Simulation summary

ωB97M-V/SMD//B3LYP-D4 gives the second transition state in the aqueous cleavage of the Si-Si bond of SiH2(SiH3)-SiH3 (a cluster model of silicon) by water (helped by ethylenediamine) (3 further explicit waters, etchant at 1 mol/L, associative path; at this point: Si-Si breaks) a Si–Si(leaving group) Wiberg bond index of 0.46, an IAO charge on the central Si atom of 0.68 e and an IAO partial charge of the leaving silicon atom of -0.08 e.
harmonic transition-state theory on RPBE//rev-vdW-DF2 gives the reaction Mo((CH3)3CN)* → Mo(CH3C(CH2)(CH3)N)* + H* on Mo/N-terminated β-Mo2N(001) a log10 of the backward rate constant in site⁻¹ s⁻¹ at 300 °C and unit coverages of 5.9.
one-shot HSE06 on r2SCAN+rVV10 orbitals and geometries gives a free-standing (-111) film of 5 cation layers cut from monoclinic (P21/c) Hf0.5Zr0.5O2 (Hf and Zr in alternate planes, at +1.5% biaxial strain, bare) (remark: not checked against measurements; the k-mesh can miss a band edge) an electron affinity from the bulk CBM, averaged over both surfaces of 2.40 eV.
RPBE//rev-vdW-DF2 gives C2H4 surface species on an WSi2(112) slab (tetragonal, Si-terminated) (remark: the same calculation in rev-vdW-DF2 missed its lab check on binding energies) a harmonic Gibbs free energy of adsorption at 10 Pa and 200 °C of 0.50 eV, a harmonic Gibbs free energy of adsorption at 10 Pa and 300 °C of 0.76 eV and a harmonic Gibbs free energy of adsorption at 10 Pa and 400 °C of 1.01 eV.
TASK predicts that interstitial H near the interface of pseudomorphic Si0.5Ge0.5 on Si(001) (1.4 Å from interface 1 toward the Si0.5Ge0.5 bulk, bonded to 1 Ge and 1 Si when q = +1, to 1 Si when q = -1) (remark: one site in one model; its depth differs with its charge; the same calculation in HSE06 missed its lab check) has an effective electron correlation energy, U_eff, of the defect in charge state 0 of -0.42 eV.
transition-state theory on r2SCAN+rVV10 predicts that (cyclopentadienyl)tris(dimethylamido)hafnium adsorbed on a full inhibitor layer of iodoethane (bound by EtI → C2H4* + I* + ½ H2; 2.5 per nm²), less one molecule per cell, on clean Ru(0001) surface (10 Pa gas pressure, 1.57 nm² cell) (remark: not checked against measurements; with estimated vibrations) has a log10 of the equilibrium fractional coverage by the intact molecule at 250 °C, ignoring reactions of 0.0.
ωB97M-V//ωB97X-D3(BJ) predicts that the gas-phase dissociation SnCl2(PMe3)⁻ → SnCl2⁻ + PMe3 (remark: not checked against measurements) has a ΔE of dissociation at 0 K of 0.26 eV.
PBE0-D3(BJ)//ωB97X-D3(BJ) gives Al(SH)⁻ formation through loss of neutral SH in DEA to gaseous Al(SH)2 (remark: not checked against measurements) a thermochemical onset at 0 K of 1.99 eV.
r2SCAN on HSE06 geometries predicts that Re on a lattice site in diamond cubic elemental silicon (charge +1, spin 1, about Td symmetry, nucleus: Si with 4 Si at 2.35 to 2.37 Å, 3.88 Å from the atom with the most spin, mean of 12 alike) (remark: the isotropic part lacks core polarization) has a ²⁹Si Fermi contact term of -14.5 MHz and an axial component b of the ²⁹Si hyperfine tensor (A∥ = a + 2b) of -1.95 MHz.
HSE06 on r2SCAN geometries predicts that an H that isn't a hydroxyl's at an O vacancy holding one H (charge 0; with one electron trapped on metals) in amorphous ternary oxide containing gallium and zinc in a mole ratio of 5 to 1 (remark: not checked against measurements; a learned potential made the glass; such forms are almost never the stable ones; some sites may ionize in a larger cell; some sites aren't minima in HSE06) has an average isotropic ¹H hyperfine coupling constant over 21 sites of 87 MHz, a lowest isotropic hyperfine constant of ¹H across 21 sites of -1 MHz, a maximum isotropic ¹H hyperfine coupling constant over 21 sites of 258 MHz, a variability (1 SD) of the Fermi contact term of the ¹H hyperfine interaction across 21 sites of 75 MHz, an isotropic ¹H hyperfine coupling (mean over the 3 sites where it's bonded to 1 Ga) of 36 MHz and an isotropic ¹H hyperfine coupling (mean over the 13 sites where it's bonded to 2 Ga) of 99 MHz.
optB88-vdW//r2SCAN+rVV10 predicts that a full inhibitor layer of butyltrihydroxysilane (bound by Si(nBu)(OH)3 → SiC4H11O3* + ½ H2) on clean TiN(100) surface (surface cell area 1.78 nm², 5.6 molecules nm⁻²) (remark: r2SCAN+rVV10 missed its lab check on layers' densities and losses; its electronic state is in doubt) has a mean per-molecule reaction energy (ΔE) of -3.03 eV and a reaction energy for returning the most weakly bound molecule to the layer of -3.05 eV.
rev-vdW-DF2 predicts that the splitting of surface-bound SiH2SiH2 into 2 surface-bound SiH2 fragments on silicon-terminated NbSi2(10-12) has a length of the breaking Si-Si bond at the TS of 3.02 Å, an imaginary frequency of the transition state (magnitude, rigid slab) of 30 cm-1, a transition-state net Bader charge of the adsorbate of -0.51 e and a ZPE correction to the forward barrier of 0.00 eV.
r2SCAN+rVV10//rev-vdW-DF2 gives Ir(EtCp) adsorbed on Ir(211) (remark: the same calculation in rev-vdW-DF2 missed its lab check) a formation energy E_f with respect to solid iridium and gaseous CH4 and H2 of 5.02 eV.
HSE06+rVV10 on r2SCAN+rVV10 geometries gives one Fe atom on a perfect hexagonal SiO2 bilayer sheet without a substrate (adsorbed state, 84-atom supercell of the sheet) an energy of the highest occupied state referenced to the atom-side vacuum level of -4.48 eV and an E_LUMO vs. vacuum level on the side with the atom of -2.63 eV.
r2SCAN on r2SCAN+rVV10 geometries gives a C atom (in C3H9Si; bonded to 3 H and Si; one of 2 alike) of the adsorbed product of the step SiMe3(NMe2) → SiMe3* + NMe2* on clean AlN(10-10) surface (areal coverage of 1.08 per square nanometer) (remark: the product may have lower forms) a Q_Bader of C (ground state) of -0.74 e, a Bader charge of C with the core hole (hole charge included) of -1.43 e, a number of electrons gained by the adsorbate on core-hole formation from Bader analysis, which overestimates the charge transfer of 0.15 and a range of initial-state C 1s core-level shifts among like atoms (max − min) of 0.13 eV.
LAK on r2SCAN geometries gives an O atom (bonded to 3 In and 1 Ga at 1.93 to 2.34 Å) in reduced-density amorphous InGaZnO4 (ρ = 5.53 g cm⁻³) (quenched sample no. 7, free of defects) (remark: such values missed their lab check; a learned potential made the glass) a C_Q(¹⁷O) of -1.72 MHz.
r2SCAN predicts that Au in an interstitial position in α-quartz silicon dioxide (charge-state-specific ground-state geometry) (remark: one charge would lose its carrier to a band; not checked against measurements) has a (2+/1+) charge transition level above the VBM of -0.04 eV, a pressure coefficient of the (+2/+1) charge transition level with respect to the valence band edge of 68 meV/GPa and a pressure coefficient of E_C − ε(+2/+1) of 25 meV/GPa.
r2SCAN-D4/SMD//B3LYP-D4 gives acidic Si–O hydrolysis (cluster: Si(OSiH3)(OH)F-OSiH3, model for: SiO2, etchant: aq. H3O⁺) (extra explicit waters: 3, etchant: 1 M, mechanism: associative) (remark: this method missed its lab check; probably too high, as the hydronium must stay beside the bond) a relative Gibbs energy of the post-reaction complex (25 °C, separated reactants as zero) of 44.3 kJ/mol.
LAK on r2SCAN geometries gives an In atom (bonded to 5 O; 2.71 Å from the defect) at interstitial H (charge +1; as a hydroxyl; nearest metals Ga at 2.4 Å, Zn at 2.5 Å, In at 2.5 Å, Zn at 2.7 Å and In at 2.7 Å) in a-In–Ga–Zn–O with cation ratio In:Ga:Zn = 4:2:3 (remark: such values missed their lab check, which had only other elements; a learned potential made the glass; the sign means little, as η is near 1) a ¹¹⁵In quadrupolar coupling constant C_Q of 194 MHz.
ωB97M-V//PBE0-D3(BJ) gives the gas-phase reaction GaCpCl2 → GaCpCl + Cl (remark: not checked against measurements) a bond dissociation enthalpy at 298 K of 401.3 kJ/mol, a Gibbs free energy of reaction at 298 K and 1 bar of 358 kJ/mol, a Gibbs free energy of reaction at 500 K and 1 bar of 328 kJ/mol and a Gibbs free energy of reaction at 700 K and 1 bar of 299 kJ/mol.
HSE06-D3(BJ)//r2SCAN+rVV10 gives the reaction Ru(acac)2(CO)2 → Ru(acac)2(CO)* + CO (Ru(acac)2(CO)2 = bis(acetylacetonato)dicarbonylruthenium) on model native oxide of Mo: a-MoO3, 4.1 OH nm⁻² (surface cell area 1.46 nm²) (remark: not checked against measurements; one patch of a glass that a learned potential made) a net reaction energy with reactants and products at infinite separation of -0.29 eV.
PBEsol on HSE06 geometries predicts that Ni in an interstitial position in 4H-carborundum (4H polytype, charge +2, spin 1, about C3v symmetry, nucleus: C with 4 Si at 1.91 to 1.98 Å and 1 Ni at 2.09 Å, 2.09 Å from the atom with the most spin, mean of 3 alike) has a ¹³C isotropic hyperfine parameter a_iso of 14.8 MHz, a ¹³C anisotropic hyperfine parameter b (A∥ = a + 2b) of 4.41 MHz and a site spin magnetisation (Voronoi-cell integration) of 0.070 electrons.
r2SCAN predicts that a Zn atom (with a share of the trapped electrons; neighbours O at 1.97, 2.05 and 2.07 Å; nearest metal Zn at 2.50 Å; 1.58 Å from the defect) at an O vacancy holding one H (charge -1; as H on metal; the missing O was bonded to 4 Zn; nearest metals Zn at 1.1 Å, Zn at 1.6 Å, Zn at 2.2 Å, Zn at 3.2 Å and Zn at 3.3 Å) in a-In–Ga–Zn–O with cation ratio In:Ga:Zn = 1:1:4 (remark: a learned potential made the glass; metals trap two of the electrons, and in HSE06 such forms are almost never as stable as charge +1; includes a lasting rearrangement of the glass) has a s-electron gain inside the atomic sphere vs. the same atom with no defect of 0.04.
rev-vdW-DF2 predicts that the reaction cyclo[CH2CH2CHCHCH]* → CpH* + H* on N-terminated ε-TaN(10-11) (remark: not checked against measurements) has a ΔE of reaction with adsorbates at infinite separation of -0.82 eV.